Simulation summary

Zr₂HfSiO₈ [No. 25]
functional: GGA-PBEsol
hole mass (harmonic mean over directions): 1.330 m_e

Bi₂Te₂Se, 2D sheet, +2.4% in-plane biaxial strain
functional: PBE+D3
ionization energy: 5.62 eV